We ran r²SCAN on Rh2SnP in Pmmn and found that its shear modulus μ is 54.6 GPa, its elastic modulus is 148 GPa, its negative ratio of transverse to axial strain is 0.35, its mass density is 9.00 g/cc, its B is 166 GPa and its universal anisotropy index A^U is 0.57.

When Ba2Cd(HPO4)2(H2PO4)2 in P21/c is calculated with HSE, the theoretical electronic band gap is 6.6 eV.

We ran r²SCAN on AmIrIn in P-62m and found that its V_zz(In) is 3.30 ×10²¹ V/m², its asymmetry parameter of the electric field gradient at In is 0.39, its magnitude of C_Q(In) is 61.5 MHz and its highest ν_NQR(In) is 10.1 MHz.

We ran HSE on Y4CTe2S in P2/m and found that its theoretical electronic band gap is 0.0 eV.